Calculated properties

According to r2SCAN, orthorhombic Mg5Zn in #38 ((100) biaxial strain, ε = +2%) has a longest center-to-vertex distance in the Mg coordination polyhedron of 3.350 Å and a perpendicular strain ε_⊥ along the (100) normal of -0.869 %.

According to B1WC, cubic MgBe3Se4 in #215 ((001) biaxial strain, ε = +3%) has an average volume per atom of 19 Å3/atom.

At the vdW-DF-cx level, tetragonal TiRhAgAl in #119 (using the TiCoAgAl cell parameters) shows an average DOS within approximately ±0.2 eV of the Fermi level of 0.814 states/eV per atom and a mean magnitude of the group velocity on the Fermi surface of 2.623 10⁵ m/s.

At the EAM (force field) level, hexagonal Co4PdPt3 in #187 shows a Hill shear modulus of 57.94 GPa, an isotropic Young's modulus in the Voigt–Reuss–Hill (VRH) scheme of 160.3 GPa, an elastic stiffness coefficient c11 of 328.7 GPa, an elastic stiffness coefficient c12 of 216.2 GPa, an elastic stiffness coefficient c13 of 174.3 GPa and an elastic stiffness coefficient c33 of 288.4 GPa.

At the PBEsol level, TaNbRh6 in P4/mmm shows a reflectance (589 nm) of 61.30 %, a 589 nm extinction coefficient of 4.027 and a 193 nm refractive index of 0.821.

According to r2SCAN, NbNi in P4/mmm (on the lattice of NbPd) has an average nearest-neighbor distance of 2.797 Å and a mean Ni-site bond distance (CN = 12) of 2.835 Å.

According to r2SCAN, rhombohedral Pd4ZnO8 in #166 has a length of lattice vector a of 6.159 Å, a lattice parameter c of 14.80 Å, a crystal density of 6.343 g cm⁻³ and an average nearest-neighbor distance of 2.042 Å.

According to optB86b-vdW, hexagonal UPdGe in #189 has an average DOS within approximately ±0.2 eV of the Fermi level of 1.922 states/eV per atom, a spin polarisation of the electronic states near the Fermi level of 72.70 % and a largest on-site spin moment of 2.221 μB.

At the PBEsol level, monoclinic NaN3 shows a photon energy at which the absorption coefficient reaches 10 μm⁻¹ of 4.749 eV, a reflectance (589 nm) of 9.546 %, a 589 nm refractive index of 1.894, a 589 nm extinction coefficient of 0.000, a 193 nm refractive index of 0.299 and a 193 nm extinction coefficient of 1.860. When NaN3 (R-3m) is measured, the refractive index is 1.52 (along c).

According to SevenNet-l3i5 (machine-learned potential), Bi3RuTi2O9 in P-3m1 (remark: without LO-TO splitting) has a highest optical phonon frequency at Γ of 732 cm-1.

According to PBEsol, Ir2NiSi2 in P3m1 has an average volume per atom of 15 Å3/atom.

According to r2SCAN+rVV10, Co3AgAl4 in P3m1 has an incompressibility of 128 GPa.

At the PBEsol level, monoclinic Sc2Cu6Ge in #12 (uniaxial [100] strain of +3%, laterally clamped) (remark: doubtful) shows a strain energy E_s of 7.929 meV atom⁻¹.

According to r2SCAN, orthorhombic CoNi4 in #71 (using the RuNi4 cell parameters) has a magnetic moment per atom of 1.0 μB per atom.

According to PBEsol, tetragonal LaPd5Al4 in #123 has a lowest optical phonon frequency at Γ (imaginary shown as negative) of 53.51 cm-1.

According to rev-vdW-DF2, monoclinic PS2 in #12 (using the AsS2 cell parameters) has a hole effective mass m_h* harmonically averaged over directions of 0.337 m₀.

According to r2SCAN, orthorhombic Ca4RhIn3 in #25 has a formation energy from the elements of -0.5 eV per atom.

According to r2SCAN, monoclinic C16H28N2S2Zn in #5 has a hole effective mass m_h* harmonically averaged over directions of 2.438 m₀.

According to r2SCAN+D3(BJ), C6H10INPbS2 in P-1 (remark: doubtful) has an electron effective mass m* of 2.20 m₀.

According to PET-OMat-S (machine-learned potential), orthorhombic RuPd2Pt6 in #71 has a formation energy from the elements of 0.0 eV per atom.

According to optPBE-vdW, rhombohedral ordered In0.6Al0.4P in #160 (remark: doubtful: it includes the strain energy of another functional's geometry) has a formation energy from the elements of -0.4 eV per atom.

At the PET-OMat-S (machine-learned potential) level, monoclinic ordered SnS0.1Se0.1Te0.8 in #12 shows an average volume per atom of 32 Å3/atom.

At the r2SCAN level, Zr2MnIr2NiAl2 in P-4m2 shows an elastic stiffness coefficient c33 of 273.4 GPa, an elastic stiffness coefficient c44 of 87.87 GPa, a Poisson's ratio (Voigt–Reuss–Hill average) of 0.324, a polycrystalline longitudinal elastic wave velocity v_l of 5.444 km s⁻¹, a polycrystalline transverse sound velocity of 2.780 km s⁻¹ and a Debye temperature Θ_D from the average sound velocity of 376.1 K.

According to r2SCAN, 36H-SiC in #156 has an electron effective mass m* of 0.49 m₀. When SiC (alpha, wurtzite, P63mc) is measured, the electron mass is 0.6 m_e (300 K).